Simulation summary

a single Pd adatom at a B step (with a triangular microfacet) of Pd(111); GGA-PBEsol (remark: the program warned about an electronic state); closest Pd contact distance at the base of the step 2.58 Å; AIM atomic charge at the step's foot 0.00 e; Hirshfeld local magnetic moment magnitude at the bottom of the step 0.00 μB